## reaction of Si(OH)3(OGe(OH)3) with H2O2 in water to yield Si(OH)3(OOH) and Ge(OH)4, 1 M undissociated species in pure water, implicit solvent only
PBE0-D3(BJ)/SMD//B3LYP-D4 results
remark: checked against only a few measurements
Δ_rG(25 °C): 20.9 kJ/mol

## process HF + Si(OH)3(SiH2SiH3) → SiF(OH)3 + Si2H6 in the aqueous phase, 1 M undissociated species in pure water, implicit solvent only
ωB97M-V/C-PCM//B3LYP-D4 results
remark: checked against only a few measurements
Δ_rG(25 °C): -162.2 kJ/mol

## process H2O + Si(OH)3(SbH2) → Si(OH)4 + SbH3 in the aqueous phase, 1 M undissociated species in pure water, implicit solvent only
LC-ωPBE-D3(BJ)/SMD//B3LYP-D4 results
remark: checked against only a few measurements
Δ_rG(25 °C): -88.8 kJ/mol

## aqueous reaction Si(OH)3(N(CH3)(SiH3)) + H3PO4 → SiH3(NHCH3) + Si(OH)3(OP(O)(OH)2), 1 M undissociated species in pure water, implicit solvent only
LC-ωPBE-D3(BJ)/SMD//B3LYP-D4 results
remark: checked against only a few measurements
Δ_rG(25 °C): -35.3 kJ/mol

## process HOCl + SiH3(GeH3) → HCl + GeH2(OH)(SiH3) in the aqueous phase, 1 M undissociated species in pure water, implicit solvent only
r2SCAN-D4/SMD//B3LYP-D4 results
remark: checked against only a few measurements
Δ_rG(25 °C): -264.7 kJ/mol

## process HF + Sn(OH)3(OSiF3) → SiF4 + Sn(OH)4 in the aqueous phase, 1 M undissociated species in pure water, implicit solvent only
r2SCAN-D4/SMD//B3LYP-D4 results
remark: checked against only a few measurements; the continuum hydrates HF too weakly
Δ_rG(25 °C): -16.0 kJ/mol

## process CH3C(O)OOH + SiF(OH)2(GeH3) → CH3COOH + SiF(OH)2(OGeH3) in the aqueous phase, 1 M undissociated species in pure water, implicit solvent only
DLPNO-CCSD(T)/CBS//B3LYP-D4 plus ωB97M-V/SMD solvation results
remark: checked against only a few measurements
Δ_rG(25 °C): -480.7 kJ/mol

## process Si(NH2)2(OSiH3)(NHSiH3) + H2O2 → SiH3(NH2) + Si(NH2)2(OOH)(OSiH3) in the aqueous phase, 1 M undissociated species in pure water, implicit solvent only
DLPNO-CCSD(T)/CBS//B3LYP-D4 plus ωB97M-V/SMD solvation results
remark: checked against only a few measurements
Δ_rG(25 °C): -19.2 kJ/mol

## process NH2OH + SiH(SiH3)2(OSiH3) → Si(ONH2)(SiH3)2(OSiH3) + H2 in the aqueous phase, 1 M undissociated species in pure water, implicit solvent only
r2SCAN-D4/SMD//B3LYP-D4 results
remark: checked against only a few measurements
Δ_rG(25 °C): -70.3 kJ/mol

## aqueous process that converts HCl + Al(OH)2(NHAlF(OH)(H2O))(H2O) to Al(OH)2(NH2)(H2O) + AlFCl(OH)(H2O), 1 M undissociated species in pure water, implicit solvent only
r2SCAN-D4/SMD//B3LYP-D4 results
remark: checked against only a few measurements
Δ_rG(25 °C): -64.5 kJ/mol

## aqueous reaction HOCl + H16Si10 (SMILES [SiH2]1[SiH]2[SiH2][SiH]3[SiH2][SiH]1[SiH2][SiH]([SiH2]2)[SiH2]3) → HCl + H16OSi10 (SMILES O[SiH]1[SiH]2[SiH2][SiH]3[SiH2][SiH]([SiH2]2)[SiH2][SiH]1[SiH2]3), 1 M undissociated species in pure water, implicit solvent only
DLPNO-CCSD(T)/CBS//B3LYP-D4 plus ωB97M-V/SMD solvation results
remark: checked against only a few measurements
Δ_rG(25 °C): -320.9 kJ/mol

## aqueous reaction H2O2 + H6O5Si3 (SMILES O[Si]1(O)O[SiH2]O[SiH2]O1) → Si(OH)2(OOH)(OSiH2OSiH2OH), 1 M undissociated species in pure water, implicit solvent only
LC-ωPBE-D3(BJ)/SMD//B3LYP-D4 results
remark: checked against only a few measurements
Δ_rG(25 °C): 41.5 kJ/mol

## process SiF(OH)2(CH3) + NH2OH → CH4 + SiF(OH)2(ONH2) in the aqueous phase, 1 M undissociated species in pure water, implicit solvent only
DLPNO-CCSD(T)/CBS//B3LYP-D4 plus ωB97M-V/SMD solvation results
remark: checked against only a few measurements
Δ_rG(25 °C): -81.9 kJ/mol

## process Br2 + Al(OH)2(PH2)(H2O) → PH2Br + AlBr(OH)2(H2O) in the aqueous phase, 1 M undissociated species in pure water, implicit solvent only
r2SCAN-D4/SMD//B3LYP-D4 results
remark: checked against only a few measurements
Δ_rG(25 °C): -243.1 kJ/mol

## the aqueous reaction H3PO4 + HfF3(NH2) → NH3 + P(O)(OH)2(OHfF3), undissociated molecules at 1 mol/L in pure water, no explicit solvent
ωB97M-V/SMD//B3LYP-D4 results
remark: checked against only a few measurements
Δ_rG(25 °C): -80.7 kJ/mol
ΔE_rxn (electronic): -94.8 kJ/mol

## process NH2OH + GeH(OH)2(SiH3) → GeH(OH)2(ONH2) + SiH4 in the aqueous phase, 1 M undissociated species in pure water, implicit solvent only
LC-ωPBE-D3(BJ)/SMD//B3LYP-D4 results
remark: checked against only a few measurements
Δ_rG(25 °C): -21.6 kJ/mol

## aqueous process that converts H2O2 + Al(OH)2(OAlCl2(H2O))(H2O) to AlCl2(OOH)(H2O) + Al(OH)3(H2O), 1 M undissociated species in pure water, implicit solvent only
ωB97M-V/C-PCM//B3LYP-D4 results
remark: checked against only a few measurements
Δ_rG(25 °C): 67.3 kJ/mol

## the aqueous reaction H2O2 + Ti(OH)(OSiH3)3 → Ti(OH)(OOH)(OSiH3)2 + SiH3(OH), undissociated molecules at 1 mol/L in pure water, no explicit solvent
DLPNO-CCSD(T)/CBS//B3LYP-D4 plus ωB97M-V/SMD solvation results
remark: checked against only a few measurements
Δ_rG(25 °C): 14.0 kJ/mol

## aqueous reaction H3PO4 + Zn(OH)(TeH)(H2O)2 → Zn(OH)(OP(O)(OH)2)(H2O)2 + TeH2, 1 M undissociated species in pure water, implicit solvent only
LC-ωPBE-D3(BJ)/SMD//B3LYP-D4 results
remark: checked against only a few measurements
Δ_rG(25 °C): -4.1 kJ/mol

## the aqueous reaction SiF3(SbH2) + H2O2 → SiF3(OSbH2) + H2O, undissociated molecules at 1 mol/L in pure water, no explicit solvent
PBE0-D3(BJ)/SMD//B3LYP-D4 results
remark: checked against only a few measurements
Δ_rG(25 °C): -412.7 kJ/mol

## process H2O + SiH3(OH) → SiH2(OH)2 + H2 in the aqueous phase, 1 M undissociated species in pure water, implicit solvent only
ωB97M-V/SMD//B3LYP-D4 results
remark: checked against only a few measurements
Δ_rG(25 °C): -84.2 kJ/mol
ΔE_rxn (electronic): -71.9 kJ/mol

## aqueous process that converts H2O + In(OH)2(OInCl2(H2O))(H2O) to InCl2(OH)(H2O) + In(OH)3(H2O), 1 M undissociated species in pure water, implicit solvent only
ωB97M-V/SMD//B3LYP-D4 results
remark: checked against only a few measurements
Δ_rG(25 °C): 41.2 kJ/mol
ΔE_rxn (electronic): 71.7 kJ/mol

## the aqueous reaction HOCl + SiH(OH)2(SiH3) → HCl + SiH(OH)2(OSiH3), undissociated molecules at 1 mol/L in pure water, no explicit solvent
LC-ωPBE-D3(BJ)/SMD//B3LYP-D4 results
remark: checked against only a few measurements
Δ_rG(25 °C): -456.1 kJ/mol

## reaction H3PO4 + Mo(O)2(OH)(NHMo(O)2(OH)) → P(O)(OH)2(OMo(O)2(OH)) + Mo(O)2(OH)(NH2) in water, 1 M undissociated species in pure water, implicit solvent only
LC-ωPBE-D3(BJ)/SMD//B3LYP-D4 results
remark: checked against only a few measurements
Δ_rG(25 °C): -61.0 kJ/mol

## process NH2OH + SiH3(GeH3) → SiH3(ONH2) + GeH4 in the aqueous phase, 1 M undissociated species in pure water, implicit solvent only
DLPNO-CCSD(T)/CBS//B3LYP-D4 plus ωB97M-V/SMD solvation results
remark: checked against only a few measurements
Δ_rG(25 °C): -55.9 kJ/mol

## aqueous process that converts H2O + Sc(OH)2(NHScCl2(H2O))(H2O) to Sc(OH)2(NH2)(H2O) + ScCl2(OH)(H2O), 1 M undissociated species in pure water, implicit solvent only
ωB97M-V/C-PCM//B3LYP-D4 results
remark: checked against only a few measurements
Δ_rG(25 °C): -49.7 kJ/mol

## process HF + Si(OH)2(CH2OH)(OSiH3) → SiF(OH)2(CH2OH) + SiH3(OH) in the aqueous phase, 1 M undissociated species in pure water, implicit solvent only
PBE0-D3(BJ)/SMD//B3LYP-D4 results
remark: checked against only a few measurements; the continuum hydrates HF too weakly
Δ_rG(25 °C): -29.9 kJ/mol

## aqueous reaction between Si(OH)3(N(CH3)(SiH3)) and H2O yielding SiH3(NHCH3) plus Si(OH)4, 1 M undissociated species in pure water, implicit solvent only
r2SCAN-D4/SMD//B3LYP-D4 results
remark: checked against only a few measurements
Δ_rG(25 °C): -48.2 kJ/mol

## the aqueous reaction HOCl + H14Si9 (SMILES [SiH2]1[SiH]2[SiH2][SiH]3[SiH2][SiH]1[SiH2][SiH]3[SiH2]2) → HCl + H14OSi9 (SMILES O[Si]12[SiH2][SiH]3[SiH2][SiH]([SiH2][SiH]1[SiH2]3)[SiH2]2), undissociated molecules at 1 mol/L in pure water, no explicit solvent
DLPNO-CCSD(T)/CBS//B3LYP-D4 plus ωB97M-V/SMD solvation results
remark: checked against only a few measurements
Δ_rG(25 °C): -313.8 kJ/mol

## the aqueous reaction HF + Si(OH)3(PH2) → SiF(OH)3 + PH3, undissociated molecules at 1 mol/L in pure water, no explicit solvent
PBE0-D3(BJ)/SMD//B3LYP-D4 results
remark: checked against only a few measurements; the continuum hydrates HF too weakly
Δ_rG(25 °C): -116.1 kJ/mol

## the aqueous reaction NH2OH + H16Si10 (SMILES [SiH2]1[SiH]2[SiH2][SiH]3[SiH2][SiH]1[SiH2][SiH]([SiH2]2)[SiH2]3) → H17NOSi10 (SMILES NO[Si]12[SiH2][SiH]3[SiH2][SiH]([SiH2][SiH]([SiH2]3)[SiH2]1)[SiH2]2) + H2, undissociated molecules at 1 mol/L in pure water, no explicit solvent
ωB97M-V/SMD//B3LYP-D4 results
remark: checked against only a few measurements
Δ_rG(25 °C): -30.6 kJ/mol
ΔE_rxn (electronic): -30.0 kJ/mol

## the aqueous reaction SiF3(SiH2PH2) + H2O → SiF3(OH) + SiH3(PH2), undissociated molecules at 1 mol/L in pure water, no explicit solvent
r2SCAN-D4/SMD//B3LYP-D4 results
remark: checked against only a few measurements
Δ_rG(25 °C): -116.1 kJ/mol